First-principles data

YGaAl6N8 (P-42m), Sc substituting for Y, 1 in 4 by PBEsol → substitution energy -1.15 eV
TiPd<sub>7</sub> (C2/m, No. 12), point defect Ni<sub>Pd</sub> (next to 12 Pd), site fraction 1/28 by r2SCAN → substitution energy 0.43 eV